First-principles data

crystal; space group; case; functional; calculated direct band gap [eV]
Al2B3N5; Imm2; +1% biaxial strain in the (001) plane; HSE06; 4.590
tetragonal RbIn₄I₅; I4/m; -; HSE06; 2.409